First-principles data

- gas-phase abstraction Co(Me-amd)2 + H → Co(CH3NC(CH2)NCH3)(Me-amd) + H2, Me-amd: N,N'-dimethylacetamidinate: transition-state theory with Eckart tunneling on r²SCAN-D4//ωB97X-D3(BJ) (remark: not checked against measurements) log10 of the rate constant in cm³ molecule⁻¹ s⁻¹ (100 °C, high-pressure limit) -11.3, log10 of the rate constant in cm³ molecule⁻¹ s⁻¹ (200 °C, high-pressure limit) -11.2, log10 of the rate constant in cm³ molecule⁻¹ s⁻¹ (300 °C, high-pressure limit) -11.0, log10 of the rate constant in cm³ molecule⁻¹ s⁻¹ (400 °C, high-pressure limit) -10.9
- gas-phase oxidative addition Ir(hfac)(CO)2 + SiH4 -> IrH(SiH3)(hfac)(CO)2 (hfac = hexafluoroacetylacetonate), hfac: hexafluoroacetylacetonate: transition-state theory with Eckart tunneling on r²SCAN-D4//ωB97X-D3(BJ) (remark: the same calculation in ωB97M-V missed its lab check on rates; may be far slower at low pressure) log10 of the rate constant in cm³ molecule⁻¹ s⁻¹ (100 °C, high-pressure limit) -20.0, log10 of the rate constant in cm³ molecule⁻¹ s⁻¹ (200 °C, high-pressure limit) -18.6, log10 of the rate constant in cm³ molecule⁻¹ s⁻¹ (300 °C, high-pressure limit) -17.6, log10 of the rate constant in cm³ molecule⁻¹ s⁻¹ (400 °C, high-pressure limit) -16.9
- gas-phase formation of SiH2ClN(CH3)2 and TiHCl3 from SiH3N(CH3)2 and TiCl4 via ligand exchange: transition-state theory with Eckart tunneling on PW6B95-D3(BJ)//ωB97X-D3(BJ) (remark: not checked against measurements) log10 of the rate constant in cm³ molecule⁻¹ s⁻¹ (100 °C, high-pressure limit) -21.6, log10 of the rate constant in cm³ molecule⁻¹ s⁻¹ (200 °C, high-pressure limit) -20.4, log10 of the rate constant in cm³ molecule⁻¹ s⁻¹ (300 °C, high-pressure limit) -19.6, log10 of the rate constant in cm³ molecule⁻¹ s⁻¹ (400 °C, high-pressure limit) -19.0
- the gas-phase protolysis W(OH)2Br3 + H2O → W(OH)3Br2 + HBr: transition-state theory with Eckart tunneling on r²SCAN-D4//ωB97X-D3(BJ) (remark: the same calculation in ωB97M-V missed its lab check on rates; strong spin-orbit coupling is left out) log10 of the rate constant in cm³ molecule⁻¹ s⁻¹ (100 °C, high-pressure limit) -14.6, log10 of the rate constant in cm³ molecule⁻¹ s⁻¹ (200 °C, high-pressure limit) -14.4, log10 of the rate constant in cm³ molecule⁻¹ s⁻¹ (300 °C, high-pressure limit) -14.2, log10 of the rate constant in cm³ molecule⁻¹ s⁻¹ (400 °C, high-pressure limit) -14.1
- the gas-phase protolysis W(CH3)4(OH)2 + H2O → W(CH3)3(OH)3 + CH4: transition-state theory with Eckart tunneling on PW6B95-D3(BJ)//ωB97X-D3(BJ) (remark: the same calculation in ωB97M-V missed its lab check on rates) log10 of the rate constant in cm³ molecule⁻¹ s⁻¹ (100 °C, high-pressure limit) -22.5, log10 of the rate constant in cm³ molecule⁻¹ s⁻¹ (200 °C, high-pressure limit) -20.8, log10 of the rate constant in cm³ molecule⁻¹ s⁻¹ (300 °C, high-pressure limit) -19.7, log10 of the rate constant in cm³ molecule⁻¹ s⁻¹ (400 °C, high-pressure limit) -18.8
- gas-phase reaction Hf(MeCp)2(CH3)2 + SiH(NH2)3 → HfH(MeCp)(CH3)2 + Si(NH2)3(cyclo[C(CH3)CHCHCHCH]), second reactant: a molecular model of a hydride on nitride; surface modeled: silicon nitride: transition-state theory with Eckart tunneling on r²SCAN-D4//ωB97X-D3(BJ) (remark: not checked against measurements; another of the model's groups binds in the highest saddle, which may lie too low) log10 of the rate constant in cm³ molecule⁻¹ s⁻¹ (100 °C, high-pressure limit) -38.5, log10 of the rate constant in cm³ molecule⁻¹ s⁻¹ (200 °C, high-pressure limit) -34.0, log10 of the rate constant in cm³ molecule⁻¹ s⁻¹ (300 °C, high-pressure limit) -31.0, log10 of the rate constant in cm³ molecule⁻¹ s⁻¹ (400 °C, high-pressure limit) -28.9
- homogeneous gas-phase protolytic reaction between Ta(CH3O)2(OH)3 and H2O producing Ta(CH3O)(OH)4 and CH3OH: transition-state theory with Eckart tunneling on PBE0-D3(BJ)//ωB97X-D3(BJ) (remark: the same calculation in ωB97M-V missed its lab check on rates; overstated, as the saddle lies below the reactants) log10 of the rate constant in cm³ molecule⁻¹ s⁻¹ (100 °C, high-pressure limit) -13.7, log10 of the rate constant in cm³ molecule⁻¹ s⁻¹ (200 °C, high-pressure limit) -13.7, log10 of the rate constant in cm³ molecule⁻¹ s⁻¹ (300 °C, high-pressure limit) -13.6, log10 of the rate constant in cm³ molecule⁻¹ s⁻¹ (400 °C, high-pressure limit) -13.6
- gas-phase formation of WH(O)Cl3 and GeH3Cl from WOCl4 and GeH4 via ligand exchange: transition-state theory with Eckart tunneling on ωB97M-V//ωB97X-D3(BJ) (remark: not checked against measurements; part of the path wasn't followed, so the barrier may be higher) log10 of the rate constant in cm³ molecule⁻¹ s⁻¹ (100 °C, high-pressure limit) -26.5, log10 of the rate constant in cm³ molecule⁻¹ s⁻¹ (200 °C, high-pressure limit) -23.7, log10 of the rate constant in cm³ molecule⁻¹ s⁻¹ (300 °C, high-pressure limit) -21.8, log10 of the rate constant in cm³ molecule⁻¹ s⁻¹ (400 °C, high-pressure limit) -20.5
- the gas-phase protolysis Ga(CH3)2I + HI → Ga(CH3)I2 + CH4: transition-state theory with Eckart tunneling on PBE0-D3(BJ)//ωB97X-D3(BJ) (remark: the same calculation in ωB97M-V missed its lab check on rates) log10 of the rate constant in cm³ molecule⁻¹ s⁻¹ (100 °C, high-pressure limit) -16.6, log10 of the rate constant in cm³ molecule⁻¹ s⁻¹ (200 °C, high-pressure limit) -15.9, log10 of the rate constant in cm³ molecule⁻¹ s⁻¹ (300 °C, high-pressure limit) -15.4, log10 of the rate constant in cm³ molecule⁻¹ s⁻¹ (400 °C, high-pressure limit) -15.0
- the gas-phase protolysis PtClF(CO)2 + HF → PtF2(CO)2 + HCl: transition-state theory with Eckart tunneling on CCSD(T)//ωB97X-D3(BJ) (remark: the same calculation in ωB97M-V missed its lab check on rates; its basis overbinds saddles with such heavy atoms, so the barrier is probably too low) log10 of the rate constant in cm³ molecule⁻¹ s⁻¹ (100 °C, high-pressure limit) -26.5, log10 of the rate constant in cm³ molecule⁻¹ s⁻¹ (200 °C, high-pressure limit) -23.7, log10 of the rate constant in cm³ molecule⁻¹ s⁻¹ (300 °C, high-pressure limit) -21.9, log10 of the rate constant in cm³ molecule⁻¹ s⁻¹ (400 °C, high-pressure limit) -20.6
- gas-phase formation of SiHCl(CH3)2 and GeH3CH3 from SiCl(CH3)3 and GeH4 via ligand exchange: transition-state theory with Eckart tunneling on PBE0-D3(BJ)//ωB97X-D3(BJ) (remark: not checked against measurements) log10 of the rate constant in cm³ molecule⁻¹ s⁻¹ (100 °C, high-pressure limit) -56.3, log10 of the rate constant in cm³ molecule⁻¹ s⁻¹ (200 °C, high-pressure limit) -47.3, log10 of the rate constant in cm³ molecule⁻¹ s⁻¹ (300 °C, high-pressure limit) -41.4, log10 of the rate constant in cm³ molecule⁻¹ s⁻¹ (400 °C, high-pressure limit) -37.3
- vapor-phase oxidative addition (OA) step RuCl2(CO)2 + H2O → RuH(OH)Cl2(CO)2: transition-state theory with Eckart tunneling on PBE0-D3(BJ)//ωB97X-D3(BJ) (remark: the same calculation in ωB97M-V missed its lab check on rates; may be far slower at low pressure; the pair may be trapped as a complex) log10 of the rate constant in cm³ molecule⁻¹ s⁻¹ (100 °C, high-pressure limit) -32.0, log10 of the rate constant in cm³ molecule⁻¹ s⁻¹ (200 °C, high-pressure limit) -28.1, log10 of the rate constant in cm³ molecule⁻¹ s⁻¹ (300 °C, high-pressure limit) -25.5, log10 of the rate constant in cm³ molecule⁻¹ s⁻¹ (400 °C, high-pressure limit) -23.6